Q: What does DFT (r2SCAN) give for the (110) facet of ordered Hf$_{0.25}$Zr$_{0.75}$C in Pm$\bar{3}$m (top layer half a layer of Zr$_2$C$_2$, then HfZrC$_2$)?
A: The work function Φ is 3.7 eV.

Task: estimate the DD-RSH-CAM result for the O vacancy (VO) in TeSO$_4$ in Ima2 (Wyckoff site 8c, atomic coordinates 0.07, 0.64, 0.5) (remark: By its imaginary polar vibration the perfect crystal would distort at 0 K, and these numbers are for the undistorted form).
Answer: trap level E$_t$ − E$_v$ (+2/+1) 2.34 eV, trap depth E$_c$ − E$_t$ (+2/+1) 3.21 eV, trap level E$_t$ − E$_v$ (+1/0) 2.77 eV, trap depth E$_c$ − E$_t$ (+1/0) 2.79 eV, trap level E$_t$ − E$_v$ (0/-1) 3.45 eV and trap depth E$_c$ − E$_t$ (0/-1) 2.10 eV

Task: estimate the hybrid DFT (HSE06) result for the (010) facet of Sr$_2$YInS$_5$ (strontium yttrium indium sulfide) in Cmc2$_1$ (top layer S, then In, from the bulk band edges).
Answer: ionization energy 6.8 eV

Q: What does DFT (r2SCAN) give for the (001) surface of CsTbP4O12 in P21 (ending in O (out of 3 O) over P, 2 O (out of 3 O) and CsO)?
A: The surface energy γ is 0.3 J m⁻².